Computed values

crystal & space group & case & theory & remark & result \\
\hline
BaPbHf2O6 & P4/mmm & -1.6% biaxial strain in the (001) plane & SevenNet-0 (machine-learned potential) & - & strain energy per atom 8.466 meV per atom; average of the two in-plane principal stresses (tension taken as positive) -5.991 GPa \\
As$_2$Ga$_3$InSb$_2$ & Pm, monoclinic & strained +1.12% in shear between [001] and [010] & GGA-PBE & - & strain energy per atom 0.336 meV per atom; τ 0.339 GPa \\
GeO$_8$SiSn$_2$ & Cmmm, orthorhombic & uniaxial strain ε = -2.4% along [001] & rigid-ion Morse (force field) & - & strain energy per atom 6.826 meV per atom; axial stress under uniaxial loading (tensile positive) -8.924 GPa \\
Sn5GeSi10 & P2 & -1% biaxial strain in the (100) plane & r²SCAN & - & strain energy per atom 2.110 meV per atom; average of the two in-plane principal stresses (tension taken as positive) -1.356 GPa \\
MoS$_3$SeW & P3m1, trigonal & ε$_{biax}$ = -0.5% in the (0001) plane & MACE-MPA-0+D3(BJ) (machine-learned potential) & - & strain energy per atom 0.866 meV per atom; average of the two in-plane principal stresses (tension taken as positive) -1.522 GPa \\
Pd3Nb2Se8 & Pbam & +2% biaxial strain in the (001) plane & GGA-PBEsol & - & strain energy per atom 1.928 meV per atom; average of the two in-plane principal stresses (tension taken as positive) 0.756 GPa \\
CdMgTe$_4$Zn$_2$ & Pm, monoclinic & ε$_{biax}$ = -0.75% in the (001) plane & PET-OMAD-S+D3(BJ) (machine-learned potential) & - & strain energy per atom 0.786 meV per atom; average of the two in-plane principal stresses (tension taken as positive) -0.568 GPa \\
Ge$_5$Si$_6$Sn & P3m1, trigonal & uniaxial strain ε = +2% along [0001] & PET-OMat-S (machine-learned potential) & - & strain energy per atom 3.707 meV per atom; axial stress under uniaxial loading (tensile positive) 2.574 GPa \\
CuCrS2 & R-3m & -3% uniaxial strain along [0001] & MACE-MPA-0 (machine-learned potential) & - & strain energy per atom 11.67 meV per atom; axial stress under uniaxial loading (tensile positive) -6.609 GPa \\
Cl$_5$K$_3$Na$_2$ & Immm, orthorhombic & uniaxial strain ε = -0.5% along [010] & GGA-PBEsol & - & strain energy per atom 0.239 meV per atom; axial stress under uniaxial loading (tensile positive) -0.236 GPa \\
HgCl & I4/mmm & +2% biaxial strain in the (100) plane, other dimensions held & rev-vdW-DF2 & - & strain energy per atom 3.595 meV per atom; average of the two in-plane principal stresses (tension taken as positive) 1.171 GPa \\
S$_2$Zr & - & nanosheet, uniaxially strained by +2% along a shortest lattice vector & GGA-PBE & - & strain energy per atom 3.281 meV per atom; uniaxial stress as force per unit width (positive for tension) 1.369 N/m \\
AgPtRu$_2$ & P3m1, trigonal & ε$_{biax}$ = +3% in the (0001) plane & GGA-PBEsol & doubtful & strain energy per atom 37.37 meV per atom \\
Mo2SSe2Te & P3m1 & +1.5% biaxial strain in the (0001) plane, other dimensions held & PET-MAD-S 1.6+D3(BJ) (machine-learned potential) & - & strain energy per atom 5.009 meV per atom; average of the two in-plane principal stresses (tension taken as positive) 2.599 GPa \\
fluorite CaF$_2$ & - & +2.4% (001) biaxial strain, out-of-plane dimension fixed & GGA-PBEsol & - & strain energy per atom 9.334 meV per atom; average of the two in-plane principal stresses (tension taken as positive) 4.580 GPa \\
O$_2$Zr & P4$_2$/nmc, tetragonal & uniaxial strain ε = -0.5% along [001] & rigid-ion Morse (force field) & doubtful & strain energy per atom 0.578 meV per atom; axial stress under uniaxial loading (tensile positive) -3.297 GPa \\